Computed values

compound	space group	functional	mean Bader basin volume (Sc) [Å³]	mean Bader basin volume (Rh) [Å³]	mean Bader basin volume (Ga) [Å³]
Sc2RhGa3	Fmmm	r²SCAN	11.2	23.2	19.0